Simulation summary

When CuAlTeS in Cc is calculated with r2SCAN+rVV10, the shear modulus G is 32 GPa and the Young's modulus (Y) is 84 GPa. When the (010) surface of FeRhO4 in Cmmm is calculated with r²SCAN, the surface energy σ is 0.70 J m⁻². When MgTi4N2 in Cmcm is calculated with r²SCAN, the volume is 13.0 Å3/atom. When an Ag interstitial defect in scandium carbodiimide (Sc2(CN2)3) in #167 is calculated with r²SCAN (remark: in a cell of 22 atoms), the relaxation volume of one Ag interstitial is -0.6 Å3. We ran r²SCAN on ordered Dy2Te1.5S1.5 in #5 (no spin) (remark: 4f levels left out) and found that its calculated direct band gap is 2.00 eV. When KCuZrS3 (potassium copper zirconium sulfide) in #63 is calculated with r²SCAN, the ρ_calc is 3.71 g/cm3, the formation energy ΔEcp relative to the most competing phases is -73 meV per atom and the atomization energy per atom is 4.71 eV/atom. When Rh in Fm-3m is calculated with r²SCAN, the crystal elongation from the Wulff construction is 1, the equilibrium morphology flatness is 1, the largest {hkl} Wulff area fraction is 57 %, the weighted surface energy γ̄ (Wulff shape) is 2.43 J m⁻², the nanoparticle formation energy (size 5 nm) is 0.265 eV/atom and the sphericity of the equilibrium crystal shape is 0.94. We ran r²SCAN on the (001) surface of Bi16Sc15ZrS48 in R3 and found that its surface energy σ is 0.48 J m⁻². When manganese(II) selenite (MnSeO3) in #62 is calculated with HSE, the calculated band gap is 4.53 eV. We ran r2SCAN+DMFT at 600 K with a fixed double counting on C1b MnAuSn (double counting: fixed, kelvin: 600) and found that its relative DMFT spectral weight of the magnetic ions at the poorer gap edge (taken as 0 for no gap or a gap set by a wide band) is 0.00 %. We ran r²SCAN on the (104) facet of CaAg5In intermetallic in #62 and found that its surface energy σ is 0.86 J m⁻². When the (001) facet of PdAu intermetallic in #141 is calculated with r²SCAN, the surface energy σ is 1.48 J m⁻².